Simulation summary

HSE run on eta-MgZn2, r2SCAN structure finished: areal ballistic conductance for transport normal to the (0001) plane = 0.428 ×10¹⁵ S/m², areal ballistic conductance for transport normal to the (10-10) plane = 0.455 ×10¹⁵ S/m², areal ballistic conductance for transport normal to the (11-20) plane = 0.464 ×10¹⁵ S/m², areal ballistic conductance for transport normal to the (10-11) plane = 0.463 ×10¹⁵ S/m²